## AlOs$_{2}$Ta (No. 225)
GGA-PBEsol results
lowest Γ-point phonon frequency excluding acoustic modes (imaginary reported as negative): 163.4 cm⁻¹

## La$_{2}$NbO$_{8}$Ta (No. 3)
MACE-MPA-0+D3(BJ) (machine-learned potential) results
lowest Γ-point phonon frequency excluding acoustic modes (imaginary reported as negative): 101.3 cm⁻¹

## ordered GaAs$_{0.875}$P$_{0.125}$ (No. 156), under biaxial strain of -0.8% in the (0001) plane
GFN1-xTB (tight binding) results
lowest Γ-point phonon frequency excluding acoustic modes (imaginary reported as negative): 25.71 cm⁻¹

## ordered AlP$_{0.5}$As$_{0.5}$ (No. 115), +3.6% [100]/[001] shear strain
GGA-PBE results
lowest Γ-point phonon frequency excluding acoustic modes (imaginary reported as negative): 120.8 cm⁻¹
average ε$_{∞}$: 8.830
long-wavelength refractive index n$_{∞}$ averaged over polarisation directions: 2.971

## FeMn$_{3}$Sb$_{4}$ (No. 10)
SevenNet-l3i5 (machine-learned potential) results
lowest Γ-point phonon frequency excluding acoustic modes (imaginary reported as negative): 45.68 cm⁻¹

## iron monoaluminide (No. 221), uniaxial [001] strain of +2%
r²SCAN results
lowest Γ-point phonon frequency excluding acoustic modes (imaginary reported as negative): 349.9 cm⁻¹

## barium ditelluride (No. 140), under biaxial strain of +2% in the (001) plane
PET-OMAD-S (machine-learned potential) results
lowest Γ-point phonon frequency excluding acoustic modes (imaginary reported as negative): 17.42 cm⁻¹

## θ-Al2O3 (C2/m), -0.5% uniaxial strain along [010]
PET-OMAD-S (machine-learned potential) results
lowest Γ-point phonon frequency excluding acoustic modes (imaginary reported as negative): 191.7 cm⁻¹

## As$_{2}$B$_{3}$Sb (No. 156), uniaxial [0001] strain of -0.8%
GGA-PBEsol results
lowest Γ-point phonon frequency excluding acoustic modes (imaginary reported as negative): 97.19 cm⁻¹
average ε$_{∞}$: 10.49
long-wavelength refractive index n$_{∞}$ averaged over polarisation directions: 3.239

## Ba$_{4}$O$_{12}$Sn$_{3}$Zr (No. 229)
rigid-ion Morse (force field) results
lowest Γ-point phonon frequency excluding acoustic modes (imaginary reported as negative): 99.64 cm⁻¹

## ordered Na$_{2}$S$_{0.5}$Se$_{0.5}$ (No. 123), +2% (001) biaxial strain, out-of-plane dimension fixed
r2SCAN+D3(BJ) results
lowest Γ-point phonon frequency excluding acoustic modes (imaginary reported as negative): 120.8 cm⁻¹

## Ag$_{2}$LaLi (No. 123)
GGA-PBEsol results
lowest Γ-point phonon frequency excluding acoustic modes (imaginary reported as negative): -40.87 cm⁻¹